Computed values

compound	symmetry	case	functional	remark	result
gas-phase diatomic PtI dissociating to Pt + I	-	-	CCSD(T)//ωB97X-D3(BJ)	not checked against measurements; includes a large, rough spin-orbit shift; a ground state's spin is unsure	0 K bond dissociation energy 2.49 eV
diamond cubic Si	Fd-3m	interstitial B, net spin 0 μB at charge +1 and 1 μB at charge 0	r²SCAN	one charge is never the lowest (negative U); from an extrapolated curve; such barriers missed their lab check, and real ones can be far lower	E_b,n (classical, CC diagram, q = +1 before capture) 0.17 eV; nonradiative electron capture barrier in the Marcus approximation, charge state +1 before capture 0.11 eV; non-radiative hole-capture barrier by Marcus theory, starting from charge state 0 0.00 eV